Co$_6$NbTa (space group P-6m2, no. 187), uniaxial strain ε = +1.2% along [0001]; PET-OMat-S (machine-learned potential); average volume per atom 12.1 Å^3/atom
Pb$_2$S$_6$SnTi (space group Amm2, no. 38); DFT (PBEsol) (remark: doubtful); hole eff. mass (directional harmonic avg.) 1.371 mₑ
Fe$_2$PdRu (space group P4/mmm, no. 123); DFT (PBEsol) (remark: not the ground state); density of states within about 0.2 eV of the Fermi energy 1.566 states/eV per atom; ⟨v$_F$⟩ 2.021 10⁵ m/s; electron spin polarization in an energy window around E$_F$ -25.28 %; largest atomic spin magnetic moment 2.829 μ_B
CGe$_3$Si$_4$ (space group Amm2, no. 38), uniaxial strain ε = -1% along [010]; MACE-MPA-0 (machine-learned potential); strain-induced change in total energy 0.634 meV per atom; uniaxial stress (+ tensile, − compressive) -1.104 GPa
Ru2SiO (space group P-6m2); r²SCAN+rVV10; density of states within about 0.2 eV of the Fermi energy 0.868 states/eV per atom
Na3As-type AsRb$_3$, (0001) in-plane biaxial strain of -2%; MACE-MPA-0 (machine-learned potential); strain-induced change in total energy 3.279 meV per atom; average in-plane stress (tensile positive) -0.634 GPa
SeTeZn$_2$ (space group P3m1, no. 156), under 6 GPa; HSE06@PBE; calculated E$_g$ (direct) 1.557 eV; vs experiment: ZnSe0.5Te0.5 (alloy, F-43m) at ambient pressure: band gap 2.12 eV
LiInBr2I2 (space group P2/m); PBE+D4; calculated bandgap energy 1.43 eV
Ge$_2$MgO$_5$W (space group P3m1, no. 156), under 0.5 GPa; r²SCAN+rVV10; calculated bandgap energy 0.00 eV
GaInN$_2$ (space group P-4m2, no. 115); PET-OMAD-S (machine-learned potential); average volume per atom 13.3 Å^3/atom
Se$_3$SnTeTi (space group P3m1, no. 156); DFT (LDA); calculated bandgap energy 0.00 eV
Cl$_3$Cr, two-dimensional structure, biaxially strained in plane by +3%; hybrid DFT (HSE06); calculated bandgap energy 3.73 eV